Computed values

formula, system, method, remark, result
an O vacancy with added N near the interface of amorphous Al2O3 on amorphous InGaZnO4, 1.5 Å into the amorphous InGaZnO4 from interface 1, TASK, one site in one model; shallow levels aren't counted; the passivant doesn't stay bonded at the defect; the defect moves or rebonds away from this site; a nearby site is lower; a lower state of another sort isn't counted; includes a wider rearrangement of the stack; a more oxidized form may be more stable; its depth differs with its charge, equilibrium charge state for E_F = E_VBM of a-InGaZnO4 5 e
"carbon on oxygen's site with extra fluorine near the interface of amorphous SiO2 on amorphous InGaZnO4, model 2", "a-InGaZnO4 side of interface 1, d = 6.6 Å", TASK, one site in one model; shallow levels aren't counted; includes a wider rearrangement of the stack, equilibrium charge state for E_F = E_VBM of a-InGaZnO4 5 e; defect charge state with the Fermi level at the conduction band edge of amorphous InGaZnO4 3 e
Mg on Ga's site near the interface of amorphous HfO2 on amorphous InGaZnO4, 3.1 Å into the amorphous InGaZnO4 from interface 1, TASK, one site in one model; shallow levels aren't counted; includes a wider rearrangement of the stack, equilibrium charge state for E_F = E_VBM of a-InGaZnO4 1 e; defect charge state with the Fermi level at the conduction band edge of amorphous InGaZnO4 -1 e